First-principles data

## Co1 Ti1 V1 in #38
r²SCAN results
interband ε2 at 0.5 eV: 92
interband ε2 at 0.75 eV: 65
interband ε2 at 1 eV: 58
interband ε2 at 1.25 eV: 50
interband ε2 at 1.5 eV: 42
interband ε2 at 2 eV: 31

## Al2 Cu1 Pd1 in #225
r²SCAN results
interband ε2 at 3 eV: 14
interband ε2 at 5 eV: 5.6

## Al2 C1 V3 in #213
r²SCAN results
interband ε2 at 0.5 eV: 47
interband ε2 at 0.75 eV: 38
interband ε2 at 1 eV: 43
interband ε2 at 1.25 eV: 37
interband ε2 at 1.5 eV: 28
interband ε2 at 2 eV: 19

## Pd7 Y1 in #225
r²SCAN results
interband ε2 at 0.5 eV: 112
interband ε2 at 0.75 eV: 58
interband ε2 at 1 eV: 50
interband ε2 at 1.25 eV: 29
interband ε2 at 1.5 eV: 18
interband ε2 at 2 eV: 13